* V2TiC2 in R-3m, no. 166: PBEsol stiffness matrix element C33 469.1 GPa, stiffness matrix element C44 111.7 GPa, Poisson's ratio (Voigt–Reuss–Hill average) 0.254, polycrystalline longitudinal elastic wave velocity vl 8.743 km/s, polycrystalline shear wave velocity 5.020 km/s, ΘD (elastic) 761.6 K
* Zn2Ti3Ge in P4/mmm, no. 123: PBEsol formation energy from the elements -0.31 eV/atom
* Hf2S in P63/mmc, no. 194: LAK cell volume per atom 19.9 Å^3/atom
* Sn3GeO8 in P-4m2, +2% biaxial strain in the (110) plane, other dimensions held: r2SCAN calculated VBM–CBM gap 1.37 eV
* ordered Mg0.5Zn0.5O in R-3m, no. 166: WC (remark: doubtful: it includes the strain energy of another functional's geometry) energy relative to the P4/mmm phase 5.78 meV/atom
* ZnIr2Ge in P4/mmm, no. 123: rev-vdW-DF2 (remark: doubtful) mean carrier speed at the Fermi energy 3.539 10⁵ m/s
* Cd2SrTeO6 in R-3, no. 148: HSE06 calculated lowest direct band-gap energy E_dir 3.349 eV, polycrystalline shear modulus in the Voigt-Reuss-Hill approximation 61.36 GPa, Young's modulus (Voigt–Reuss–Hill average) 157.4 GPa, stiffness matrix element C11 222.5 GPa, stiffness matrix element C12 91.45 GPa, stiffness matrix element C13 68.37 GPa
* AuTa in Cmme, no. 67, at 5 GPa: r2SCAN cell volume per atom 17.2 Å^3/atom
* beta-As2Te3 in R-3m, -3% uniaxial strain along [0001]: HISS calculated lowest direct band-gap energy E_dir 0.443 eV; vs measured: unstrained As2Te3 (monoclinic, C2/m): band gap 1.0 eV (0 K)
* Zn3CdBe2Te6 in P3m1, no. 156: PET-OMat-S (machine-learned potential) cell volume per atom 28.3 Å^3/atom
* CuAg2Pt3 in P-3m1, no. 164, -1% uniaxial strain along [11-20]: r2SCAN lattice parameter a 2.770 Å, cell parameter along the c axis 13.78 Å, density ρ 15.79 g cm⁻³, mean nearest-neighbour distance 2.683 Å, minimum first-shell distance around Pt 2.624 Å, maximum distance from Pt to its first-shell neighbors 2.889 Å
* Mo2TiZrS8 in Cm, no. 8: HSE06+D3(BJ) cell volume per atom 17.8 Å^3/atom
* NbPbO3 in Pm-3m, no. 221: PBEsol (remark: without LO-TO splitting) highest Γ-point phonon frequency 548 cm^-1
* SnIrTiLi in F-43m, no. 216, on the lattice of LiHfIrSn: AM05 static relative permittivity 36.6
* AlPd2V in Fm-3m, no. 225: LDA (VWN) (remark: not the ground state) magnetization M 0.40 μB/atom
* La2Mg in C2/c, no. 15: optB88-vdW (remark: doubtful: it includes the strain energy of another functional's geometry) formation energy from the elements -0.01 eV/atom
* VNb5N6 in R32: HSE06 density of electronic states g(E) within roughly 0.4 eV on either side of the Fermi level 0.054 states/eV per atom
* RhAsSe in P213, no. 198: r2SCAN formation energy from the elements -0.67 eV/atom
* Ba2SrInC in P4/mmm, on the lattice of Ba2SrInO: MS2 calculated VBM–CBM gap 0.00 eV
* ordered AlAs0.4Sb0.6 in I-4m2, no. 119, +2% biaxial strain in the (001) plane: r2SCAN (001) out-of-plane strain -1.942 %
* Sr2CAs2ClBr in Cm, no. 8: PBEsol (remark: without LO-TO splitting) highest Γ-point phonon frequency 1095 cm^-1
* Ge2Si in I41/amd, no. 141, -1% biaxial strain in the (110) plane: PBEsol cell volume per atom 21.5 Å^3/atom
* GeSi2 in Imma, no. 74, +0.5% uniaxial strain along [010]: r2SCAN0 calculated lowest direct band-gap energy E_dir 2.316 eV
* IrRuMgGe in F-43m, no. 216: PBEsol stiffness matrix element C44 92.35 GPa, Drude plasma energy ħω_p averaged over directions 6.168 eV, orientation-averaged ρλ product 11.12 10⁻¹⁶ Ω m², Poisson's ratio (Voigt–Reuss–Hill average) 0.300, polycrystalline longitudinal elastic wave velocity vl 5.351 km/s, polycrystalline shear wave velocity 2.860 km/s
* Li3TaSe3S in Cm: r2SCAN formation energy from the elements -1.23 eV/atom
* ZnLaLuSiO6 in R3: PBEsol static relative permittivity 21.4
* Hg3S2Te in P63mc, no. 186: r2SCAN cell volume per atom 29.0 Å^3/atom
* VAlSr2O6 in Fm-3m, no. 225: RPA@r2SCAN (remark: doubtful: it includes the strain energy of another functional's geometry) formation energy from the elements -3.09 eV/atom
* Si4C3Ge in P-43m: r2SCAN cell volume per atom 12.6 Å^3/atom
* Pd5Mg in Cmmm, no. 65, at 1.5 GPa: r2SCAN lattice parameter a 3.849 Å, unit-cell parameter b 11.83 Å, cell parameter along the c axis 3.931 Å, density ρ 10.33 g cm⁻³, mean nearest-neighbour distance 2.749 Å, minimum first-shell distance around Pd 2.747 Å
* monoclinic HfO2, +1% uniaxial strain along [001]: OFR2 strain energy 0.647 meV/atom, uniaxial tensile stress (negative in compression) 2.040 GPa
* In2ScYN4 in P2/m, no. 10: PBEsol lowest q = 0 optical phonon frequency ν_opt (minus sign if imaginary) 106.0 cm^-1, ⟨ε∞⟩ 9.073, orientation-averaged phonon thermal conductivity at 300 K 7.483 W/mK, κl,avg (300 K, no isotope scattering) 7.486 W/mK, long-wavelength index of refraction (isotropic average) 3.012